Task: estimate the transition-state theory on HSE06-D3(BJ)//r2SCAN+rVV10 result for the reaction O-H* + GeH4 → O-GeH3* + H2 on model SiOCH: methylated a-SiO2, 2.8 Si-CH3 nm⁻², 1.4 OH nm⁻² (1.45 nm² surface unit cell, gas-phase pressure of 10 Pa) (remark: r2SCAN+rVV10 missed its lab check on sticking probabilities; one patch of a glass that a learned potential made; the slab may have a lower form).
Answer: Arrhenius Ea of the reaction from the adsorbed state at 250 °C 2.01 eV, log10 of the rate constant from the adsorbed state in s⁻¹ at 250 °C -8.0, base-10 logarithm of the reverse rate coefficient in s⁻¹ at 250 °C -9.5 and log10 γ (γ = reaction probability per collision) at 250 °C -19.0

Task: estimate the r2SCAN+rVV10 on rescaled rev-vdW-DF2 geometries result for N substituting for one Zr atom at a depth of 4.6 Å in Si-terminated ZrSi2(021) (axes c < a < b, N relaxes off the site) (remark: the same calculation in rev-vdW-DF2 missed its lab check on pure metals).
Answer: substitution energy E_sub with NH3 gas minus 3/2 H2 as the N reservoir and solid Zr as the Zr reservoir 4.75 eV

Task: estimate the HSE06 on r2SCAN+rVV10 geometries result for B in place of Al paired with Sc in place of Al at the 180° domain wall on (11-20) in wurtzite AlN (the armchair inversion boundary, charge 0, defect at (0.333, 0.667, 0) and (-0.333, 0.333, -0.5) of the non-polar parent's cell, one defect per 107 Å² of wall) (remark: not checked against measurements).
Answer: defect binding energy at the domain wall, where positive values favour binding 0.106 eV and absolute energy difference between the two domains 0.092 eV

Task: estimate the r²SCAN result for the Cl-for-Al substitution at the Σ11 (113) symmetric [1-10] tilt GB in Al3Sc (L1_2) (site of lowest segregation energy, one solute atom per 1.11 nm²).
Answer: shortest Cl–Sc interatomic distance involving the solute 2.51 Å, shortest Cl–Al interatomic distance involving the solute 3.08 Å, Q_Bader(Cl solute) -0.93 e and V_Voronoi of the Cl solute 19.5 Å³

Task: estimate the scalar-relativistic PBE0 result for an isolated pair of neutral Cl and Pt atoms (lowest electronic state found, relative to the separate atoms) (remark: not checked against measurements; lacks spin-orbit coupling, which matters here).
Answer: V(r = 1.6 Å) 3.832 eV, V(r = 1.8 Å) -1.433 eV and V(r = 2 Å) -3.104 eV

Q: What does rev-vdW-DF2 with spin-orbit coupling give for an AbA-BcB-AbA-stacked MoS2/WS2/MoS2 heterotrilayer (stacking order: bottom → top, anions: uppercase, in-plane lattices: strained to match) (remark: not checked against measurements)?
A: The layer-resolved CBM weight (layer 2, numbered bottom to top) is 26 % and the layer-resolved CBM weight (layer 3, numbered bottom to top) is 37 %.

Q: What does r2SCAN on r2SCAN+rVV10 geometries give for the reaction Si-CH3 + HF → Si-F + CH4 of one molecule with one Si-CH3 bond in organosilicate glass (SiCOH) with one methyl group to three Si (modelled as Si30C10O55H30) (lowest found in a search over such bonds) (remark: the same calculation in r2SCAN+rVV10 missed its lab check on reaction energies; the glass is a bond-switching model)?
A: The ΔE_rxn (vs. free molecule + empty glass, by-product removed to the gas phase, negative = favourable) is -1.77 eV.

Task: estimate the r2SCAN+rVV10//rev-vdW-DF2 result for the reaction Ru(chd)* → Ru* + chd* on Ru(0001) precovered with 1.9 C6H6 per nm² (1.59 nm² cell, chd: 1,3-cyclohexadiene) (remark: this method puts whole depositions too far uphill).
Answer: reaction energy for separately adsorbed reactants and products 0.37 eV